Simulation summary

Task: estimate the DFT-HSE06 result for double perovskite Sr$_{2}$YRuO$_{6}$.
Answer: theoretical bandgap 2.39 eV